Computed values

Within r2SCAN, orthorhombic K2NaInSb2 (space group Ibam) is found to have an electronic permittivity by r2SCAN of 7.47. Within r2SCAN, π-dysprosium borate is found to have a shear modulus of 106 GPa and a Young's modulus of 266 GPa.